Computed values

compound; symmetry; functional; remark; lowest optical phonon at the zone centre (negative if imaginary) [cm⁻¹]
Al1 Co1 Pt4 Ru2; P4/mmm; PET-OMat-S (machine-learned potential); not the ground state; 74.43